[r2SCAN] CsO₇ScV₂ (space group R3m): theoretical density = 3.25 g cm⁻³, cohesive energy Ec = 5.97 eV per atom
[r2SCAN+rVV10] Cs₂K₈O₂₀U₅ (space group C2/m): theoretical density = 5.50 g cm⁻³, formation energy ΔEcp relative to the most competing phases = 8 meV per atom, cohesive energy Ec = 5.61 eV per atom
[r2SCAN] Ge₂ReZn₂ (space group Fmmm): theoretical density = 8.12 g cm⁻³, cohesive energy Ec = 3.55 eV per atom, DOS(EF) = 0.277 per eV per atom
[r2SCAN+D4] F₅Hg₂OTa (space group P1̄): theoretical density = 7.54 g cm⁻³, formation energy ΔEcp relative to the most competing phases = -30 meV per atom
[r2SCAN] Ba₃Cu₂ (space group P6̄m2): theoretical density = 4.28 g cm⁻³, cohesive energy Ec = 2.80 eV per atom, DOS(EF) = 0.76 per eV per atom
[r2SCAN+rVV10] technetium (space group P3̄m1): theoretical density = 11.49 g cm⁻³, formation energy ΔEcp relative to the most competing phases = 31 meV per atom, cohesive energy Ec = 6.59 eV per atom, DOS(EF) = 1.04 per eV per atom; vs observed: Tc (P63/mmc): density 11.5 g/cm³ (at STP), cohesive energy 678 kJ/mol (atomisation enthalpy)
[r2SCAN] AlLa₂Y (space group Cmcm): theoretical density = 5.51 g cm⁻³, formation energy ΔEcp relative to the most competing phases = 25 meV per atom, cohesive energy Ec = 4.13 eV per atom, DOS(EF) = 0.94 per eV per atom
[r2SCAN+rVV10] YBeBr (space group P-3m1): theoretical density = 4.26 g cm⁻³, formation energy ΔEcp relative to the most competing phases = 22 meV per atom, cohesive energy Ec = 4.27 eV per atom, DOS(EF) = 0.57 per eV per atom
[r2SCAN] Rb5Na7Lu4F24 (space group P21): theoretical density = 4.59 g cm⁻³, formation energy ΔEcp relative to the most competing phases = 29 meV per atom, cohesive energy Ec = 4.78 eV per atom
[r2SCAN] Zr2B (space group R-3m): theoretical density = 6.28 g cm⁻³, formation energy ΔEcp relative to the most competing phases = 32 meV per atom, cohesive energy Ec = 6.36 eV per atom, DOS(EF) = 0.53 per eV per atom
[r2SCAN] BTeZr₂ (space group P6₃/mmc): theoretical density = 6.86 g cm⁻³, formation energy ΔEcp relative to the most competing phases = 8 meV per atom, cohesive energy Ec = 5.90 eV per atom, DOS(EF) = 0.53 per eV per atom
[r2SCAN] ScFeZnGa4 (space group P4/mmm): theoretical density = 6.58 g cm⁻³, cohesive energy Ec = 3.42 eV per atom, DOS(EF) = 0.417 per eV per atom
[r2SCAN+rVV10] Cs2CuScCl6 (space group Fm-3m): theoretical density = 3.80 g cm⁻³, formation energy ΔEcp relative to the most competing phases = 21 meV per atom, cohesive energy Ec = 3.91 eV per atom
[r2SCAN] Hg₂Rh (space group P4/mmm): theoretical density = 13.14 g cm⁻³, formation energy ΔEcp relative to the most competing phases = 9 meV per atom, cohesive energy Ec = 2.18 eV per atom, DOS(EF) = 0.31 per eV per atom
[rev-vdW-DF2] MoSeTe (space group P6₃mc): theoretical density = 7.35 g cm⁻³, formation energy ΔEcp relative to the most competing phases = 21 meV per atom
[r2SCAN] B₄O₁₂Sc₃Y (space group R32): theoretical density = 3.53 g cm⁻³, formation energy ΔEcp relative to the most competing phases = 18 meV per atom, cohesive energy Ec = 7.03 eV per atom